Computed values

At the r2SCAN+rVV10 level, the reaction C6H9* + H2O → BuCCH + OH* at a full inhibitor layer of 1-hexyne (bound by BuCCH → C6H9* + ½ H2; 5.4 per nm²) on bare W(110) surface (1.48 nm² cell) shows a q_B(reacting O, TS) from Bader charge analysis of -1.21 e and a q_B(reacting H, TS) from Bader charge analysis of 0.50 e.

At the transition-state theory on rev-vdW-DF2//r2SCAN+rVV10 level, trihydrido(trimethylamine)aluminium adsorbed on a full inhibitor layer of (dimethylamino)trimethylsilane (bound by SiMe3(NMe2) → SiC5H14N* + ½ H2; 1.9 per nm²), less one molecule per cell, on bare Ru(0001) (1.57 nm² cell, gas at 10 Pa) (remark: not checked against measurements; with estimated vibrations) shows a log10 θ_eq of the intact molecule at 250 °C, neglecting reactions of 0.0.